Formula	System	Theory	Remark	Result
amorphous HfO₂ with 6.7 OH/nm²	reaction C6H9* + H2O → BuCCH + OH* at a full inhibitor layer of 1-hexyne (bound by BuCCH + OH* → C6H9* + H2O; 5.0 per nm²), 1.19 nm² surface unit cell, gas-phase pressure of 10 Pa	transition-state theory on optB88-vdW//r2SCAN+rVV10	r2SCAN+rVV10 missed its lab check on layers' densities and losses; one patch of a glass that a learned potential made; other bonds change too; the reference surface relaxed to a lower form	Arrhenius activation energy at 250 °C, relative to the adsorbed state 0.61 eV; log k (base 10, k in s⁻¹) for the surface reaction from the adsorbed state at 250 °C 7.4; log10 of the reverse rate constant in s⁻¹ at 250 °C 4.5; log10 of the reactive uptake coefficient at 250 °C -1.7
amorphous SiO₂ with 4.1 OH/nm²	reaction O-H* + Ru(EtCp)2 → O-Ru(EtCp)* + EtCpH (Ru(EtCp)2 = bis(ethylcyclopentadienyl)ruthenium) at a full inhibitor layer of (dimethylamino)dimethyl(octyl)silane (bound by SiMe2(nOct)(NMe2) + H* → SiC10H23* + C2H7N; 2.8 per nm²), less one molecule per cell,, in-plane cell area 1.45 nm²	rev-vdW-DF2//r2SCAN+rVV10	not checked against measurements; one patch of a glass that a learned potential made; the reference layer relaxed to a lower form; the slab has a lower form	reaction energy from the separated reactants to the adsorbed products 0.98 eV
pristine (100) surface of TiN	reaction [C6H6N]* + Cu(dmap)2 → dmap* + [C6H6N]Cu(dmap) (Cu(dmap)2 = bis(1-dimethylamino-2-propoxo)copper) at a full inhibitor layer of aniline (bound by aniline → C6H6N* + ½ H2; 4.5 per nm²), in-plane cell area 1.78 nm²	r2SCAN+rVV10	not checked against measurements; from a constrained structure, not a true saddle; its electronic state is in doubt	ΔE_TS (vs. separated reactants) 4.53 eV; reaction barrier from the adsorbed state 5.29 eV